Computed values

Calculations on rhombohedral NaYSe₂ (R3̄m, No. 166) with HSE06 yield a theoretical smallest direct gap of 3.74 eV, a theoretical electronic band gap E_g with SOC included of 2.53 eV and a theoretical spin-orbit-corrected direct band-gap energy of 3.62 eV.

With r²SCAN, we obtain for orthorhombic FeRhPd₂ (Pmmn, No. 59) an average volume of iron atoms by Bader partitioning of 10.6 Å^3, an average volume of rhodium atoms by Bader partitioning of 15.4 Å^3 and an average volume of palladium atoms by Bader partitioning of 15.3 Å^3.